Calculated properties

formula	symmetry	system	theory	lowest q = 0 optical phonon frequency ν_opt (minus sign if imaginary) [1/cm]
tetragonal SnZnO2	P4mm, #99	-	PBE+D3(BJ)	144.6
Bi4O4SeTe	C2/m	-	MACE-MPA-0 (machine-learned potential)	11.84
4H hexagonal Ag	-	-	PET-OMAD-S (machine-learned potential)	59.10
ZrS2	-	isolated sheet, uniaxial ΔL/L_0 = +4.8% along the in-plane direction orthogonal to a shortest lattice vector	GFN1-xTB (tight binding)	126.3